Compound	Symmetry	System	Functional	Remark	Initial-state Zr 3d binding-energy shift from the perfect crystal (one atom 3.1 Å from the defect's centre) [eV]	Initial-state Zr 3d binding-energy shift from the perfect crystal (one atom 4.3 Å from the defect's centre) [eV]
monoclinic zirconium oxide	P21/c, no. 14	Y–Hf complex (Y(Zr)–Hf(Zr)), q = -1	r²SCAN	such values missed their lab check, which had only other elements	-0.28	-0.25